DFT results

| compound | method | remark | κ_AF(300 K) [W/(m·K)] | thermal diffusivity D at T = 300 K [mm²/s] |
|---|---|---|---|---|
| amorphous B54Si31Ti15 oxide | r2SCAN+rVV10 | a learned potential made the glass; this method failed its lab check; its conductivities tend to be low | 0.657 | 0.369 |
| a-Si₀.₄₇Al₀.₂₅Zn₀.₁₆La₀.₁₂Ox | r2SCAN+rVV10 | a learned potential made the glass; this method failed its lab check; its conductivities tend to be low | 0.770 | 0.380 |
| amorphous In16As7Se77 | r2SCAN+rVV10 | a learned potential made the glass; this method failed its lab check; its conductivities tend to be low | 0.153 | 0.110 |
| a-Se₀.₅₅Te₀.₂₂In₀.₁₆As₀.₀₇ | r2SCAN+rVV10 | a learned potential made the glass; this method failed its lab check; its conductivities tend to be low | 0.151 | 0.115 |
| a-Si₀.₅₄B₀.₃₆Zn₀.₁Ox | r2SCAN+rVV10 | a learned potential made the glass; the cells have voids; this method failed its lab check; its conductivities tend to be low | 0.740 | 0.428 |
| a-Te₀.₇₅Se₀.₂Ge₀.₀₅ | r2SCAN+rVV10 | a learned potential made the glass; this method failed its lab check; its conductivities tend to be low | 0.137 | 0.119 |
| a-Si₀.₆La₀.₄Ox | r2SCAN+rVV10 | a learned potential made the glass; this method failed its lab check; its conductivities tend to be low | 0.628 | 0.316 |
| a-Zr-Hf-O (cation ratio Zr:Hf = 94:6) | r2SCAN+rVV10 | a learned potential made the glass; this method failed its lab check; its conductivities tend to be low | 1.05 | 0.413 |